TiIn2Br6 (space group I4/m) by DD-r²SCANH with spin-orbit coupling → DD-r2SCANH minimum direct gap minus fundamental gap 0.29 eV
KRhS2 (space group R-3m) by DD-r²SCANH with spin-orbit coupling → DD-r2SCANH minimum direct gap minus fundamental gap 0.19 eV